Simulation summary

- ScLuSb₂ (space group P3̄m1): r2SCAN+rVV10 calculated density 7.10 g/cm³, energy relative to the most stable decomposition products 27 meV per atom, cohesive energy 4.73 eV/atom, DOS at the Fermi level 0.15 per eV per atom
- TaSnS₃ (space group P1): r2SCAN+rVV10 calculated density 5.93 g/cm³, energy relative to the most stable decomposition products 20 meV per atom, cohesive energy 5.13 eV/atom, DOS at the Fermi level 0.33 per eV per atom
- defect chalcopyrite Al₂HgTe₄: r2SCAN+rVV10 calculated density 5.65 g/cm³, energy relative to the most stable decomposition products -29 meV per atom, cohesive energy 3.06 eV/atom [observed: density = 5.81 g/cm³ (defect chalcopyrite, structure assignment uncertain)]
- irarsite (IrAsS) (space group P2₁3): r2SCAN+rVV10 calculated density 10.22 g/cm³, energy relative to the most stable decomposition products 5 meV per atom, cohesive energy 5.29 eV/atom [observed: IrAsS (pyrite-type derivative): density = 10.23 g/cm³ (298 K, X-ray density)]
- Ge₁₅As₈Te₄ (space group Pm3̄n): r2SCAN+rVV10 calculated density 6.11 g/cm³, energy relative to the most stable decomposition products 78 meV per atom, cohesive energy 3.51 eV/atom
- Zr₁₅GeO₃₂ (space group P1): DFT (r2SCAN) calculated density 5.76 g/cm³, energy relative to the most stable decomposition products 25 meV per atom, cohesive energy 7.35 eV/atom
- Tl2UO4 (space group Cmce): r2SCAN+rVV10 calculated density 9.06 g/cm³, energy relative to the most stable decomposition products -5 meV per atom, cohesive energy 5.44 eV/atom
- LiNb6O12 (space group P-1): DFT (r2SCAN) calculated density 5.84 g/cm³, energy relative to the most stable decomposition products 68 meV per atom, cohesive energy 6.59 eV/atom, DOS at the Fermi level 0.23 per eV per atom
- GaRh₃Sb (space group P4/nmm): DFT (r2SCAN) calculated density 10.22 g/cm³, energy relative to the most stable decomposition products -2 meV per atom, cohesive energy 4.84 eV/atom, DOS at the Fermi level 0.27 per eV per atom
- CsSc10Hf4Te24 (space group C2/m): DFT-PBEsol calculated density 5.68 g/cm³, energy relative to the most stable decomposition products 30 meV per atom, DOS at the Fermi level 0.14 per eV per atom
- Hf₃In₂N₄ (space group P3̄m1): DFT (r2SCAN) calculated density 9.10 g/cm³, energy relative to the most stable decomposition products 166 meV per atom, cohesive energy 6.07 eV/atom, DOS at the Fermi level 0.28 per eV per atom
- FeMg₁₁GdSi₁₁O₃₆ (space group Pm): HSEsol calculated density 4.58 g/cm³, energy relative to the most stable decomposition products 221 meV per atom
- CsHf2Zr2N5 (space group R-3m): DFT (r2SCAN) calculated density 8.82 g/cm³, energy relative to the most stable decomposition products 43 meV per atom, cohesive energy 6.52 eV/atom, DOS at the Fermi level 0.19 per eV per atom
- Sb₂₅Te₁₂ (space group P3̄m1): r2SCAN+D4 calculated density 6.48 g/cm³, energy relative to the most stable decomposition products 30 meV per atom, DOS at the Fermi level 0.26 per eV per atom
- rock-salt aluminum nitride: DFT (r2SCAN) calculated density 4.14 g/cm³, energy relative to the most stable decomposition products 169 meV per atom, cohesive energy 5.65 eV/atom [observed: AlN (P63mc): density = 3.3 g/cm³ (ceramic, AlN > 97%), cohesive energy = 267 kcal/mol (four-coordinate structure)]
- ReN2H (space group Pmn21): r2SCAN+rVV10 calculated density 9.97 g/cm³, energy relative to the most stable decomposition products -97 meV per atom, cohesive energy 5.26 eV/atom